DFT results

| formula | space group | system | method | work function Φ [eV] |
|---|---|---|---|---|
| hexagonal Zn3Ag3Mg(10-10) slab | P63/m, #176 | 13.0 Å thin film | optPBE-vdW | 4.61 |